rutile TiO2 with 1 Sc for Ti and 1 P for Ti in 16 formula units, lowest arrangement found, stress-free, space group Fmm2 | r2SCAN+rVV10 (remark: not checked against measurements) | greatest distance of any O atom from its ideal site: 0.23 Å
(110)-oriented SrTiO3/SrZrO3 perovskite superlattice, 3 + 1 cation layers per period, relaxed at zero stress, P21 | r2SCAN+rVV10 (remark: not checked against measurements) | greatest distance of any O atom from its ideal site: 0.43 Å
SrHfO3 perovskite with 2 Gd on Sr sites and 1 strontium vacancy per 8 f.u., lowest-energy configuration found, zero stress, space group Pm | r2SCAN+rVV10 (remark: not checked against measurements) | greatest distance of any O atom from its ideal site: 0.63 Å
rutile TiO2 with 1 In for Ti and 1 P for Ti in 16 formula units, lowest arrangement found, stress-free, space group Cm | r2SCAN+rVV10 (remark: not checked against measurements) | greatest distance of any O atom from its ideal site: 0.38 Å